Computed values

Calculations on the point defect V_Cu^{0} (next to 4 Al, 6 Cu and 2 Ti) in intermetallic TiCu2Al in P2/m (36-atom cell) with GGA-PBEsol yield a density of states within about 0.4 eV of the Fermi energy of 0.781 states/eV per atom.
Calculations on the point defect Rh_Ga^{0} (8-fold site) in intermetallic YRh4CuGa2 in P4/mmm (32-atom cell) with r²SCAN yield a density of states within about 0.4 eV of the Fermi energy of 0.693 states/eV per atom.
Calculations on the point defect Fe_Ge in A15 Nb3Ge (1 in 8) with SCAN+rVV10 yield a density of states within about 0.4 eV of the Fermi energy of 0.953 states/eV per atom.
With TM, we obtain for the point defect B_i^{0} in intermetallic IrIn5 in I4/mcm (24-atom cell) a density of states within about 0.4 eV of the Fermi energy of 0.285 states/eV per atom.
Calculations on Ga3Al4P6Sb in R3m with GGA-PBEsol yield a density of states within about 0.4 eV of the Fermi energy of 0.072 states/eV per atom.
With HSE, we obtain for intermetallic Ta4CdRh11 in P4/mmm (middle pair) a density of states within about 0.4 eV of the Fermi energy of 0.440 states/eV per atom.
With r²SCAN, we obtain for the point defect Ir_Ni (site 1 of 2) in lanthanum nickel oxide (La4Ni3O8) in Fmmm (1 in 6) a density of states within about 0.4 eV of the Fermi energy of 0.288 states/eV per atom, a spin polarization near EF of -49.43 %, a total spin moment ms of the cell of 4.114 μ_B and a largest local spin magnetic moment μ_spin of 1.091 μ_B.
With r²SCAN, we obtain for Sn substituting for In in Sc10In3Te3 in P-62m (1 in 6) a density of states within about 0.4 eV of the Fermi energy of 0.778 states/eV per atom.
Calculations on silver bismuth selenide (Ag3BiSe4) in P-43m with GGA-PBEsol yield a density of states within about 0.4 eV of the Fermi energy of 0.615 states/eV per atom.
Calculations on intermetallic WMo2Al8 in C2/m with r²SCAN yield a density of states within about 0.4 eV of the Fermi energy of 0.165 states/eV per atom.
With GGA-PBEsol, we obtain for the point defect Ca_Ba (site 2 of 2) in barium scandium bismuth oxide (Ba3Sc2BiO9) in P-3m1 (1 in 6) a density of states within about 0.4 eV of the Fermi energy of 0.620 states/eV per atom.
Calculations on substitutional vanadium on the Hf site (site 2 of 2) in hafnium zirconium titanium nitride (Hf2ZrTi3N6) in P3m1 (1 in 8) with GGA-PBEsol (remark: doubtful: the average over energy may be far from the value at the Fermi level itself, and can even change the other way) yield a density of states within about 0.4 eV of the Fermi energy of 0.339 states/eV per atom.
With r²SCAN, we obtain for the point defect Si_Fe in L10 NiFe (1 in 16) a density of states within about 0.4 eV of the Fermi energy of 0.590 states/eV per atom, a spin polarization near EF of -49.23 %, a total spin moment ms of the cell of 52.95 μ_B and a largest local spin magnetic moment μ_spin of 2.963 μ_B.
Calculations on Al in I4/mmm with r²SCAN yield a density of states within about 0.4 eV of the Fermi energy of 0.356 states/eV per atom.
Calculations on intermetallic Ta2PtAl3 in R-3m with r²SCAN+D3(BJ)-ATM yield a density of states within about 0.4 eV of the Fermi energy of 0.436 states/eV per atom.
Calculations on the point defect S_i^{0} in ordered PtS1.25Te0.75 in Pm (24-atom cell) with rev-vdW-DF2 yield a density of states within about 0.4 eV of the Fermi energy of 0.214 states/eV per atom.